Computed values

When ZrCo3 (space group Pm-3m, #221) is calculated with r2SCAN meta-GGA, the highest spin magnetic moment among all atomic sites is 1.169 μB.